Relaxed structures from a DFT study of an adlayer of C2H5 on Al-terminated D023-ZrAl3(110)

They can include metastable forms and reference structures, such as a clean host or a free molecule. Learned potentials proposed many of the starting structures, and made any amorphous part.

A slab (Al66C2H5Zr18), relaxed in rev-vdW-DF2 with the first 48 atoms held:
91
Lattice="12.1265 0 0 -0.2084 12.1247 0 0 0 27.5" pbc="T T F"
Al 6.063 0 6
Al 0.993 1.01 6
Al 8.05 2.021 6
Al 2.979 3.031 6
Al 10.036 4.042 6
Al 4.966 5.052 6
Al -0.104 6.062 6
Al 6.952 7.073 6
Al 1.882 8.083 6
Al 8.938 9.094 6
Al 3.869 10.104 6
Al 10.925 11.114 6
Al 3.529 0.505 7.417
Zr 10.662 1.439 7.417
Zr 5.437 2.602 7.417
Al 0.444 3.537 7.417
Al 7.502 4.546 7.417
Zr 2.508 5.481 7.417
Zr 9.41 6.644 7.417
Al 4.416 7.579 7.417
Al 11.474 8.588 7.417
Zr 6.481 9.523 7.417
Zr 1.256 10.685 7.417
Al 8.389 11.62 7.417
Al 6.063 0 8.834
Al 0.993 1.01 8.834
Al 8.05 2.021 8.834
Al 2.979 3.031 8.834
Al 10.036 4.042 8.834
Al 4.966 5.052 8.834
Al -0.104 6.062 8.834
Al 6.952 7.073 8.834
Al 1.882 8.083 8.834
Al 8.938 9.094 8.834
Al 3.869 10.104 8.834
Al 10.925 11.114 8.834
Zr 3.451 0.581 10.25
Al 10.584 1.516 10.25
Al 5.515 2.525 10.25
Zr 0.522 3.46 10.25
Zr 7.423 4.623 10.25
Al 2.43 5.558 10.25
Al 9.488 6.567 10.25
Zr 4.495 7.502 10.25
Zr 11.396 8.665 10.25
Al 6.403 9.599 10.25
Al 1.334 10.608 10.25
Zr 8.467 11.543 10.25
Al 6.062 0.003 11.585
Al 8.043 2.021 11.588
Al 10.035 4.038 11.584
Al -0.101 6.061 11.585
Al 1.882 8.076 11.588
Al 3.865 10.103 11.584
Al 1.003 1.021 11.72
Al 2.968 3.02 11.711
Al 4.987 5.073 11.744
Al 6.959 7.08 11.68
Al 8.958 9.114 11.722
Al 10.912 11.101 11.72
Zr 10.643 1.445 13.047
Zr 5.429 2.595 13.044
Zr 2.504 5.472 13.049
Zr 9.431 6.632 13.041
Zr 6.469 9.544 13.041
Zr 1.262 10.666 13.047
Al 3.46 0.557 13.41
Al 0.496 3.47 13.408
Al 7.395 4.634 13.415
Al 4.51 7.471 13.428
Al 11.418 8.643 13.421
Al 8.445 11.565 13.42
Al 6.054 0.016 14.235
Al 8.03 2.038 14.239
Al 10.028 4.037 14.233
Al -0.088 6.054 14.235
Al 1.9 8.065 14.238
Al 3.865 10.095 14.232
Al 0.994 1.011 14.525
Al 2.95 3.003 14.511
Al 7.007 7.127 14.459
Al 8.956 9.111 14.537
Al 10.911 11.1 14.536
Al 4.955 5.031 14.789
C 5.194 5.213 16.786
H 6.274 5.21 17.018
H 4.81 6.204 17.086
H 4.88 3.109 17.311
H 3.402 4.091 17.366
C 4.487 4.105 17.573
H 4.603 4.228 18.663

A slab (Al66C2H5Zr18), relaxed in rev-vdW-DF2 with the first 48 atoms held:
91
Lattice="12.1265 0 0 -0.2084 12.1247 0 0 0 27.5" pbc="T T F"
Al 6.063 0 6
Al 0.993 1.01 6
Al 8.05 2.021 6
Al 2.979 3.031 6
Al 10.036 4.042 6
Al 4.966 5.052 6
Al -0.104 6.062 6
Al 6.952 7.073 6
Al 1.882 8.083 6
Al 8.938 9.094 6
Al 3.869 10.104 6
Al 10.925 11.114 6
Al 3.529 0.505 7.417
Zr 10.662 1.439 7.417
Zr 5.437 2.602 7.417
Al 0.444 3.537 7.417
Al 7.502 4.546 7.417
Zr 2.508 5.481 7.417
Zr 9.41 6.644 7.417
Al 4.416 7.579 7.417
Al 11.474 8.588 7.417
Zr 6.481 9.523 7.417
Zr 1.256 10.685 7.417
Al 8.389 11.62 7.417
Al 6.063 0 8.834
Al 0.993 1.01 8.834
Al 8.05 2.021 8.834
Al 2.979 3.031 8.834
Al 10.036 4.042 8.834
Al 4.966 5.052 8.834
Al -0.104 6.062 8.834
Al 6.952 7.073 8.834
Al 1.882 8.083 8.834
Al 8.938 9.094 8.834
Al 3.869 10.104 8.834
Al 10.925 11.114 8.834
Zr 3.451 0.581 10.25
Al 10.584 1.516 10.25
Al 5.515 2.525 10.25
Zr 0.522 3.46 10.25
Zr 7.423 4.623 10.25
Al 2.43 5.558 10.25
Al 9.488 6.567 10.25
Zr 4.495 7.502 10.25
Zr 11.396 8.665 10.25
Al 6.403 9.599 10.25
Al 1.334 10.608 10.25
Zr 8.467 11.543 10.25
Al 6.064 0.004 11.584
Al 8.055 2.021 11.588
Al 10.037 4.039 11.585
Al -0.1 6.063 11.583
Al 1.883 8.089 11.587
Al 3.866 10.105 11.585
Al 1.004 1.022 11.714
Al 2.969 3.021 11.72
Al 4.979 5.065 11.72
Al 6.932 7.053 11.722
Al 8.932 9.086 11.677
Al 10.904 11.092 11.745
Zr 10.668 1.446 13.047
Zr 5.455 2.597 13.047
Zr 2.502 5.499 13.047
Zr 9.423 6.623 13.042
Zr 6.46 9.535 13.042
Zr 1.262 10.693 13.046
Al 3.476 0.571 13.405
Al 0.512 3.484 13.407
Al 7.445 4.602 13.421
Al 4.473 7.523 13.421
Al 11.383 8.694 13.415
Al 8.496 11.532 13.415
Al 6.07 0.005 14.233
Al 8.067 2.005 14.239
Al 10.043 4.026 14.234
Al -0.099 6.07 14.231
Al 1.863 8.102 14.238
Al 3.852 10.111 14.234
Al 1.022 1.036 14.516
Al 2.977 3.028 14.527
Al 4.979 5.066 14.536
Al 6.934 7.054 14.539
Al 8.882 9.037 14.453
Al 10.946 11.142 14.784
C 10.698 10.806 16.763
H 11.282 8.696 16.874
H 9.63 10.649 16.998
H 0.494 9.825 17.132
H 10.967 11.765 17.244
C 11.548 9.665 17.329
H 11.426 9.558 18.42

A slab (Al66C2H5Zr18), relaxed in rev-vdW-DF2 with the first 48 atoms held:
91
Lattice="12.1265 0 0 -0.2084 12.1247 0 0 0 27.5" pbc="T T F"
Al 6.063 0 6
Al 0.993 1.01 6
Al 8.05 2.021 6
Al 2.979 3.031 6
Al 10.036 4.042 6
Al 4.966 5.052 6
Al -0.104 6.062 6
Al 6.952 7.073 6
Al 1.882 8.083 6
Al 8.938 9.094 6
Al 3.869 10.104 6
Al 10.925 11.114 6
Al 3.529 0.505 7.417
Zr 10.662 1.439 7.417
Zr 5.437 2.602 7.417
Al 0.444 3.537 7.417
Al 7.502 4.546 7.417
Zr 2.508 5.481 7.417
Zr 9.41 6.644 7.417
Al 4.416 7.579 7.417
Al 11.474 8.588 7.417
Zr 6.481 9.523 7.417
Zr 1.256 10.685 7.417
Al 8.389 11.62 7.417
Al 6.063 0 8.834
Al 0.993 1.01 8.834
Al 8.05 2.021 8.834
Al 2.979 3.031 8.834
Al 10.036 4.042 8.834
Al 4.966 5.052 8.834
Al -0.104 6.062 8.834
Al 6.952 7.073 8.834
Al 1.882 8.083 8.834
Al 8.938 9.094 8.834
Al 3.869 10.104 8.834
Al 10.925 11.114 8.834
Zr 3.451 0.581 10.25
Al 10.584 1.516 10.25
Al 5.515 2.525 10.25
Zr 0.522 3.46 10.25
Zr 7.423 4.623 10.25
Al 2.43 5.558 10.25
Al 9.488 6.567 10.25
Zr 4.495 7.502 10.25
Zr 11.396 8.665 10.25
Al 6.403 9.599 10.25
Al 1.334 10.608 10.25
Zr 8.467 11.543 10.25
Al 6.062 0.003 11.585
Al 8.044 2.02 11.587
Al 10.035 4.037 11.584
Al -0.102 6.061 11.585
Al 1.882 8.077 11.588
Al 3.864 10.103 11.584
Al 1.004 1.021 11.719
Al 2.968 3.02 11.714
Al 4.987 5.073 11.745
Al 6.959 7.08 11.677
Al 8.958 9.114 11.722
Al 10.912 11.101 11.72
Zr 10.644 1.445 13.047
Zr 5.43 2.595 13.046
Zr 2.502 5.474 13.047
Zr 9.431 6.631 13.042
Zr 6.468 9.543 13.042
Zr 1.262 10.668 13.047
Al 3.461 0.556 13.405
Al 0.498 3.47 13.408
Al 7.393 4.635 13.416
Al 4.506 7.473 13.415
Al 11.418 8.643 13.421
Al 8.445 11.565 13.421
Al 6.056 0.016 14.234
Al 8.031 2.039 14.238
Al 10.029 4.037 14.231
Al -0.089 6.055 14.234
Al 1.898 8.066 14.239
Al 3.864 10.097 14.233
Al 0.997 1.013 14.527
Al 2.955 3.002 14.515
Al 7.008 7.131 14.453
Al 8.957 9.112 14.539
Al 10.911 11.101 14.536
Al 4.938 5.031 14.784
C 5.264 5.285 16.764
H 7.372 4.697 16.891
H 5.426 6.353 16.997
H 6.239 3.359 17.136
H 4.301 5.022 17.24
C 6.399 4.431 17.338
H 6.496 4.55 18.43

A slab (Al66C2H5Zr18), relaxed in rev-vdW-DF2 with the first 48 atoms held:
91
Lattice="12.1265 0 0 -0.2084 12.1247 0 0 0 27.5" pbc="T T F"
Al 6.063 0 6
Al 0.993 1.01 6
Al 8.05 2.021 6
Al 2.979 3.031 6
Al 10.036 4.042 6
Al 4.966 5.052 6
Al -0.104 6.062 6
Al 6.952 7.073 6
Al 1.882 8.083 6
Al 8.938 9.094 6
Al 3.869 10.104 6
Al 10.925 11.114 6
Al 3.529 0.505 7.417
Zr 10.662 1.439 7.417
Zr 5.437 2.602 7.417
Al 0.444 3.537 7.417
Al 7.502 4.546 7.417
Zr 2.508 5.481 7.417
Zr 9.41 6.644 7.417
Al 4.416 7.579 7.417
Al 11.474 8.588 7.417
Zr 6.481 9.523 7.417
Zr 1.256 10.685 7.417
Al 8.389 11.62 7.417
Al 6.063 0 8.834
Al 0.993 1.01 8.834
Al 8.05 2.021 8.834
Al 2.979 3.031 8.834
Al 10.036 4.042 8.834
Al 4.966 5.052 8.834
Al -0.104 6.062 8.834
Al 6.952 7.073 8.834
Al 1.882 8.083 8.834
Al 8.938 9.094 8.834
Al 3.869 10.104 8.834
Al 10.925 11.114 8.834
Zr 3.451 0.581 10.25
Al 10.584 1.516 10.25
Al 5.515 2.525 10.25
Zr 0.522 3.46 10.25
Zr 7.423 4.623 10.25
Al 2.43 5.558 10.25
Al 9.488 6.567 10.25
Zr 4.495 7.502 10.25
Zr 11.396 8.665 10.25
Al 6.403 9.599 10.25
Al 1.334 10.608 10.25
Zr 8.467 11.543 10.25
Al 8.045 2.02 11.583
Al 10.035 4.044 11.585
Al 12.016 6.063 11.588
Al 1.882 8.079 11.584
Al 3.872 10.102 11.585
Al 5.854 12.119 11.588
Al 1.013 1.031 11.722
Al 2.967 3.018 11.72
Al 4.976 5.062 11.719
Al 6.941 7.061 11.713
Al 8.96 9.115 11.745
Al 10.932 11.121 11.678
Zr 10.65 1.461 13.041
Zr 5.443 2.584 13.047
Zr 2.491 5.487 13.047
Zr 9.403 6.637 13.047
Zr 6.476 9.515 13.048
Zr 1.277 10.673 13.042
Al 3.473 0.56 13.421
Al 0.501 3.482 13.42
Al 7.434 4.599 13.408
Al 4.469 7.512 13.405
Al 11.368 8.675 13.416
Al 8.482 11.513 13.421
Al 8.046 2.013 14.231
Al 10.028 4.057 14.234
Al 12.005 6.078 14.239
Al 1.876 8.078 14.233
Al 3.885 10.097 14.235
Al 5.874 12.106 14.238
Al 1.011 1.029 14.538
Al 2.966 3.018 14.536
Al 4.968 5.055 14.526
Al 6.924 7.047 14.514
Al 10.981 11.169 14.454
Al 8.921 9.065 14.789
C 9.167 9.359 16.774
H 8.76 11.51 16.92
H 10.243 9.423 17.016
H 7.329 10.49 17.141
H 8.814 8.42 17.238
C 8.409 10.558 17.353
H 8.526 10.634 18.447

A slab (Al66C2H5Zr18), relaxed in rev-vdW-DF2 with the first 48 atoms held:
91
Lattice="12.1265 0 0 -0.2084 12.1247 0 0 0 27.5" pbc="T T F"
Al 6.063 0 6
Al 0.993 1.01 6
Al 8.05 2.021 6
Al 2.979 3.031 6
Al 10.036 4.042 6
Al 4.966 5.052 6
Al -0.104 6.062 6
Al 6.952 7.073 6
Al 1.882 8.083 6
Al 8.938 9.094 6
Al 3.869 10.104 6
Al 10.925 11.114 6
Al 3.529 0.505 7.417
Zr 10.662 1.439 7.417
Zr 5.437 2.602 7.417
Al 0.444 3.537 7.417
Al 7.502 4.546 7.417
Zr 2.508 5.481 7.417
Zr 9.41 6.644 7.417
Al 4.416 7.579 7.417
Al 11.474 8.588 7.417
Zr 6.481 9.523 7.417
Zr 1.256 10.685 7.417
Al 8.389 11.62 7.417
Al 6.063 0 8.834
Al 0.993 1.01 8.834
Al 8.05 2.021 8.834
Al 2.979 3.031 8.834
Al 10.036 4.042 8.834
Al 4.966 5.052 8.834
Al -0.104 6.062 8.834
Al 6.952 7.073 8.834
Al 1.882 8.083 8.834
Al 8.938 9.094 8.834
Al 3.869 10.104 8.834
Al 10.925 11.114 8.834
Zr 3.451 0.581 10.25
Al 10.584 1.516 10.25
Al 5.515 2.525 10.25
Zr 0.522 3.46 10.25
Zr 7.423 4.623 10.25
Al 2.43 5.558 10.25
Al 9.488 6.567 10.25
Zr 4.495 7.502 10.25
Zr 11.396 8.665 10.25
Al 6.403 9.599 10.25
Al 1.334 10.608 10.25
Zr 8.467 11.543 10.25
Al 8.046 2.02 11.584
Al 10.035 4.045 11.585
Al 12.016 6.062 11.588
Al 1.882 8.079 11.584
Al 3.871 10.103 11.585
Al 5.855 12.118 11.588
Al 1.013 1.03 11.722
Al 2.966 3.018 11.72
Al 4.976 5.062 11.72
Al 6.941 7.062 11.711
Al 8.959 9.115 11.744
Al 10.932 11.121 11.681
Zr 10.65 1.461 13.041
Zr 5.443 2.583 13.047
Zr 2.489 5.487 13.047
Zr 9.401 6.638 13.047
Zr 6.475 9.514 13.046
Zr 1.277 10.674 13.041
Al 3.473 0.56 13.421
Al 0.5 3.482 13.42
Al 7.433 4.597 13.409
Al 4.469 7.511 13.409
Al 11.366 8.678 13.423
Al 8.481 11.514 13.421
Al 8.046 2.013 14.232
Al 10.027 4.058 14.235
Al 12.003 6.08 14.238
Al 1.874 8.079 14.232
Al 3.885 10.096 14.235
Al 5.872 12.106 14.239
Al 1.011 1.028 14.537
Al 2.966 3.017 14.536
Al 4.966 5.053 14.525
Al 6.923 7.043 14.511
Al 10.978 11.169 14.459
Al 8.922 9.079 14.79
C 9.125 9.295 16.787
H 8.975 10.358 17.044
H 10.167 9.05 17.057
H 7.102 8.661 17.345
H 8.297 7.347 17.36
C 8.151 8.418 17.583
H 8.274 8.541 18.672

A slab (Al66C6H15Zr18), relaxed in rev-vdW-DF2 with the first 48 atoms held:
105
Lattice="12.1265 0 0 -0.2084 12.1247 0 0 0 27.5" pbc="T T F"
Al 6.063 0 6
Al 0.993 1.01 6
Al 8.05 2.021 6
Al 2.979 3.031 6
Al 10.036 4.042 6
Al 4.966 5.052 6
Al -0.104 6.062 6
Al 6.952 7.073 6
Al 1.882 8.083 6
Al 8.938 9.094 6
Al 3.869 10.104 6
Al 10.925 11.114 6
Al 3.529 0.505 7.417
Zr 10.662 1.439 7.417
Zr 5.437 2.602 7.417
Al 0.444 3.537 7.417
Al 7.502 4.546 7.417
Zr 2.508 5.481 7.417
Zr 9.41 6.644 7.417
Al 4.416 7.579 7.417
Al 11.474 8.588 7.417
Zr 6.481 9.523 7.417
Zr 1.256 10.685 7.417
Al 8.389 11.62 7.417
Al 6.063 0 8.834
Al 0.993 1.01 8.834
Al 8.05 2.021 8.834
Al 2.979 3.031 8.834
Al 10.036 4.042 8.834
Al 4.966 5.052 8.834
Al -0.104 6.062 8.834
Al 6.952 7.073 8.834
Al 1.882 8.083 8.834
Al 8.938 9.094 8.834
Al 3.869 10.104 8.834
Al 10.925 11.114 8.834
Zr 3.451 0.581 10.25
Al 10.584 1.516 10.25
Al 5.515 2.525 10.25
Zr 0.522 3.46 10.25
Zr 7.423 4.623 10.25
Al 2.43 5.558 10.25
Al 9.488 6.567 10.25
Zr 4.495 7.502 10.25
Zr 11.396 8.665 10.25
Al 6.403 9.599 10.25
Al 1.334 10.608 10.25
Zr 8.467 11.543 10.25
Al 8.042 2.019 11.585
Al 10.034 4.034 11.586
Al 12.015 6.06 11.585
Al 1.88 8.076 11.586
Al 3.861 10.102 11.585
Al 5.853 12.118 11.585
Al 2.99 3.042 11.669
Al 6.963 7.084 11.67
Al 10.936 11.125 11.669
Al 1.022 1.039 11.751
Al 4.994 5.081 11.752
Al 8.967 9.122 11.752
Zr 10.642 1.443 13.039
Zr 5.441 2.583 13.041
Zr 2.488 5.485 13.04
Zr 9.414 6.624 13.041
Zr 6.461 9.526 13.039
Zr 1.26 10.666 13.041
Al 3.426 0.575 13.408
Al 0.514 3.437 13.405
Al 7.399 4.617 13.408
Al 4.488 7.479 13.405
Al 11.372 8.658 13.408
Al 8.46 11.521 13.405
Al 8.042 2.022 14.234
Al 10.037 4.034 14.234
Al 12.015 6.064 14.234
Al 1.883 8.075 14.234
Al 3.861 10.105 14.234
Al 5.856 12.117 14.234
Al 3.005 3.058 14.423
Al 6.978 7.101 14.423
Al 10.951 11.142 14.423
Al 0.977 0.998 14.765
Al 4.95 5.04 14.765
Al 8.923 9.082 14.765
C 1.189 1.234 16.761
C 5.168 5.277 16.76
C 9.137 9.318 16.76
H 2.24 1.034 17.032
H 0.99 2.289 17.017
H 6.22 5.078 17.029
H 4.968 6.332 17.017
H 10.189 9.12 17.031
H 8.937 10.373 17.017
H 11.319 0.508 17.309
H 4.428 3.291 17.329
H 3.174 4.549 17.315
H 8.397 7.332 17.327
H 7.143 8.591 17.312
H 0.237 11.373 17.325
C 0.251 0.311 17.549
C 4.233 4.354 17.552
C 8.202 8.395 17.551
H 0.365 0.437 18.64
H 4.35 4.481 18.642
H 8.317 8.522 18.641

A slab (Al66C6H15Zr18), relaxed in rev-vdW-DF2 with the first 48 atoms held:
105
Lattice="12.1265 0 0 -0.2084 12.1247 0 0 0 27.5" pbc="T T F"
Al 6.063 0 6
Al 0.993 1.01 6
Al 8.05 2.021 6
Al 2.979 3.031 6
Al 10.036 4.042 6
Al 4.966 5.052 6
Al -0.104 6.062 6
Al 6.952 7.073 6
Al 1.882 8.083 6
Al 8.938 9.094 6
Al 3.869 10.104 6
Al 10.925 11.114 6
Al 3.529 0.505 7.417
Zr 10.662 1.439 7.417
Zr 5.437 2.602 7.417
Al 0.444 3.537 7.417
Al 7.502 4.546 7.417
Zr 2.508 5.481 7.417
Zr 9.41 6.644 7.417
Al 4.416 7.579 7.417
Al 11.474 8.588 7.417
Zr 6.481 9.523 7.417
Zr 1.256 10.685 7.417
Al 8.389 11.62 7.417
Al 6.063 0 8.834
Al 0.993 1.01 8.834
Al 8.05 2.021 8.834
Al 2.979 3.031 8.834
Al 10.036 4.042 8.834
Al 4.966 5.052 8.834
Al -0.104 6.062 8.834
Al 6.952 7.073 8.834
Al 1.882 8.083 8.834
Al 8.938 9.094 8.834
Al 3.869 10.104 8.834
Al 10.925 11.114 8.834
Zr 3.451 0.581 10.25
Al 10.584 1.516 10.25
Al 5.515 2.525 10.25
Zr 0.522 3.46 10.25
Zr 7.423 4.623 10.25
Al 2.43 5.558 10.25
Al 9.488 6.567 10.25
Zr 4.495 7.502 10.25
Zr 11.396 8.665 10.25
Al 6.403 9.599 10.25
Al 1.334 10.608 10.25
Zr 8.467 11.543 10.25
Al 8.042 2.018 11.584
Al 10.035 4.034 11.585
Al 12.015 6.061 11.586
Al 1.879 8.075 11.585
Al 3.861 10.102 11.585
Al 5.853 12.118 11.585
Al 2.99 3.042 11.669
Al 6.964 7.084 11.673
Al 10.935 11.125 11.665
Al 1.022 1.04 11.754
Al 4.994 5.08 11.75
Al 8.968 9.124 11.753
Zr 10.641 1.442 13.042
Zr 5.441 2.583 13.04
Zr 2.489 5.484 13.04
Zr 9.416 6.623 13.041
Zr 6.46 9.527 13.04
Zr 1.259 10.664 13.041
Al 3.426 0.574 13.41
Al 0.516 3.435 13.408
Al 7.399 4.618 13.41
Al 4.489 7.477 13.407
Al 11.376 8.653 13.395
Al 8.458 11.521 13.395
Al 8.04 2.023 14.233
Al 10.039 4.032 14.233
Al 12.017 6.061 14.235
Al 1.885 8.074 14.234
Al 3.86 10.106 14.233
Al 5.856 12.118 14.234
Al 3.006 3.057 14.422
Al 6.981 7.104 14.429
Al 10.956 11.142 14.417
Al 0.98 0.997 14.77
Al 4.952 5.038 14.767
Al 8.919 9.07 14.754
C 9.239 9.46 16.716
C 1.192 1.226 16.766
C 5.159 5.249 16.766
H 8.568 11.545 16.825
H 10.306 9.66 16.918
H 2.24 1.009 17.038
H 1.011 2.285 17.024
H 6.205 5.022 17.037
H 4.983 6.306 17.033
H 7.291 10.362 17.149
H 9.026 8.494 17.211
H 11.31 0.532 17.313
H 4.368 3.275 17.305
H 3.146 4.565 17.305
C 8.362 10.571 17.302
H 0.21 11.378 17.331
C 4.199 4.34 17.543
C 0.239 0.319 17.555
H 8.525 10.698 18.385
H 0.354 0.444 18.645
H 4.316 4.448 18.635

A slab (Al66C6H15Zr18), relaxed in rev-vdW-DF2 with the first 48 atoms held:
105
Lattice="12.1265 0 0 -0.2084 12.1247 0 0 0 27.5" pbc="T T F"
Al 6.063 0 6
Al 0.993 1.01 6
Al 8.05 2.021 6
Al 2.979 3.031 6
Al 10.036 4.042 6
Al 4.966 5.052 6
Al -0.104 6.062 6
Al 6.952 7.073 6
Al 1.882 8.083 6
Al 8.938 9.094 6
Al 3.869 10.104 6
Al 10.925 11.114 6
Al 3.529 0.505 7.417
Zr 10.662 1.439 7.417
Zr 5.437 2.602 7.417
Al 0.444 3.537 7.417
Al 7.502 4.546 7.417
Zr 2.508 5.481 7.417
Zr 9.41 6.644 7.417
Al 4.416 7.579 7.417
Al 11.474 8.588 7.417
Zr 6.481 9.523 7.417
Zr 1.256 10.685 7.417
Al 8.389 11.62 7.417
Al 6.063 0 8.834
Al 0.993 1.01 8.834
Al 8.05 2.021 8.834
Al 2.979 3.031 8.834
Al 10.036 4.042 8.834
Al 4.966 5.052 8.834
Al -0.104 6.062 8.834
Al 6.952 7.073 8.834
Al 1.882 8.083 8.834
Al 8.938 9.094 8.834
Al 3.869 10.104 8.834
Al 10.925 11.114 8.834
Zr 3.451 0.581 10.25
Al 10.584 1.516 10.25
Al 5.515 2.525 10.25
Zr 0.522 3.46 10.25
Zr 7.423 4.623 10.25
Al 2.43 5.558 10.25
Al 9.488 6.567 10.25
Zr 4.495 7.502 10.25
Zr 11.396 8.665 10.25
Al 6.403 9.599 10.25
Al 1.334 10.608 10.25
Zr 8.467 11.543 10.25
Al 8.042 2.019 11.584
Al 10.034 4.035 11.586
Al 12.015 6.06 11.584
Al 1.88 8.076 11.586
Al 3.861 10.102 11.584
Al 5.853 12.118 11.586
Al 2.992 3.043 11.665
Al 6.964 7.085 11.665
Al 10.937 11.126 11.665
Al 1.022 1.039 11.75
Al 4.995 5.081 11.75
Al 8.967 9.122 11.75
Zr 10.642 1.444 13.036
Zr 5.44 2.583 13.041
Zr 2.488 5.486 13.036
Zr 9.413 6.625 13.041
Zr 6.46 9.528 13.036
Zr 1.259 10.666 13.041
Al 3.424 0.576 13.417
Al 0.517 3.436 13.411
Al 7.397 4.618 13.417
Al 4.49 7.478 13.411
Al 11.369 8.66 13.417
Al 8.462 11.519 13.411
Al 8.042 2.022 14.23
Al 10.036 4.034 14.233
Al 12.015 6.064 14.23
Al 1.883 8.075 14.233
Al 3.861 10.106 14.23
Al 5.855 12.117 14.233
Al 3.009 3.062 14.418
Al 6.981 7.103 14.418
Al 10.954 11.145 14.418
Al 0.969 0.995 14.774
Al 4.942 5.036 14.774
Al 8.914 9.078 14.774
C 1.202 1.214 16.768
C 5.175 5.255 16.768
C 9.147 9.298 16.768
H 2.856 2.647 16.957
H 1.241 3.399 16.985
H 6.813 6.706 16.958
H 5.19 7.44 16.985
H 10.781 10.753 16.958
H 9.157 11.483 16.984
H 1.796 0.344 17.101
H 5.779 4.392 17.1
H 9.754 8.436 17.1
H 0.19 1.076 17.189
H 4.164 5.105 17.19
H 8.137 9.145 17.19
C 1.811 2.511 17.305
C 5.769 6.559 17.305
C 9.738 10.603 17.305
H 1.861 2.534 18.407
H 5.818 6.582 18.408
H 9.787 10.627 18.407

A slab (Al66C6H15Zr18), relaxed in rev-vdW-DF2 with the first 48 atoms held:
105
Lattice="12.1265 0 0 -0.2084 12.1247 0 0 0 27.5" pbc="T T F"
Al 6.063 0 6
Al 0.993 1.01 6
Al 8.05 2.021 6
Al 2.979 3.031 6
Al 10.036 4.042 6
Al 4.966 5.052 6
Al -0.104 6.062 6
Al 6.952 7.073 6
Al 1.882 8.083 6
Al 8.938 9.094 6
Al 3.869 10.104 6
Al 10.925 11.114 6
Al 3.529 0.505 7.417
Zr 10.662 1.439 7.417
Zr 5.437 2.602 7.417
Al 0.444 3.537 7.417
Al 7.502 4.546 7.417
Zr 2.508 5.481 7.417
Zr 9.41 6.644 7.417
Al 4.416 7.579 7.417
Al 11.474 8.588 7.417
Zr 6.481 9.523 7.417
Zr 1.256 10.685 7.417
Al 8.389 11.62 7.417
Al 6.063 0 8.834
Al 0.993 1.01 8.834
Al 8.05 2.021 8.834
Al 2.979 3.031 8.834
Al 10.036 4.042 8.834
Al 4.966 5.052 8.834
Al -0.104 6.062 8.834
Al 6.952 7.073 8.834
Al 1.882 8.083 8.834
Al 8.938 9.094 8.834
Al 3.869 10.104 8.834
Al 10.925 11.114 8.834
Zr 3.451 0.581 10.25
Al 10.584 1.516 10.25
Al 5.515 2.525 10.25
Zr 0.522 3.46 10.25
Zr 7.423 4.623 10.25
Al 2.43 5.558 10.25
Al 9.488 6.567 10.25
Zr 4.495 7.502 10.25
Zr 11.396 8.665 10.25
Al 6.403 9.599 10.25
Al 1.334 10.608 10.25
Zr 8.467 11.543 10.25
Al 8.041 2.019 11.584
Al 10.034 4.035 11.584
Al 12.015 6.06 11.584
Al 1.88 8.075 11.585
Al 3.862 10.102 11.586
Al 5.852 12.118 11.586
Al 2.99 3.042 11.666
Al 6.963 7.085 11.671
Al 10.938 11.126 11.667
Al 1.023 1.04 11.752
Al 4.994 5.081 11.753
Al 8.968 9.123 11.752
Zr 10.641 1.445 13.035
Zr 5.439 2.582 13.042
Zr 2.487 5.484 13.04
Zr 9.414 6.625 13.043
Zr 6.462 9.528 13.041
Zr 1.261 10.665 13.042
Al 3.427 0.573 13.402
Al 0.513 3.438 13.396
Al 7.398 4.617 13.411
Al 4.488 7.478 13.406
Al 11.373 8.657 13.406
Al 8.461 11.52 13.405
Al 8.043 2.023 14.232
Al 10.038 4.032 14.232
Al 12.014 6.064 14.232
Al 1.885 8.074 14.233
Al 3.862 10.105 14.234
Al 5.856 12.117 14.234
Al 3.007 3.058 14.419
Al 6.98 7.101 14.424
Al 10.954 11.147 14.418
Al 0.97 0.99 14.758
Al 4.95 5.039 14.768
Al 8.922 9.075 14.773
C 1.242 1.349 16.732
C 5.142 5.271 16.766
C 9.21 9.334 16.757
H 0.553 3.426 16.852
H 2.303 1.555 16.96
H 6.189 5.066 17.049
H 4.945 6.328 17.019
H 10.177 8.87 17.019
H 8.185 11.258 17.018
H 9.947 11.397 16.965
H 11.403 2.231 17.13
H 1.025 0.375 17.21
H 8.433 8.697 17.221
C 0.343 2.445 17.311
H 4.389 3.29 17.329
H 3.137 4.552 17.292
C 9.119 10.755 17.32
C 4.192 4.354 17.547
H 0.477 2.558 18.4
H 9.163 10.77 18.422
H 4.292 4.484 18.638
